A tungsten substitutional on tantalum (next to 6 Mo and 2 Ta) in trigonal Ta2Mo (space group P-3m1, #164) (on 1 of 24 sublattice sites) was studied in DFT (PBEsol), where its electronic density of states near the Fermi level (within about 0.4 eV) equals 0.921 states/eV per atom.